At the DFT-HSE06 level, the vacancy-H pair (v_Ga–Hᵢ) in gallium nitride (charge +1, spin 3/2, about Cs symmetry, nucleus: Ga with 4 N at 1.93 to 1.95 Å, 1.95 Å from the atom with the most spin, mean of 2 alike) (remark: a state with opposed spins is lower; the ground state is unsure; the isotropic part lacks core polarization) shows a ⁶⁹Ga A-tensor eigenvalue of least magnitude of -30.4 MHz, a ⁶⁹Ga principal hyperfine coupling constant (second largest in magnitude) of -33.0 MHz and a principal value of A(⁶⁹Ga) with the greatest magnitude of -33.9 MHz.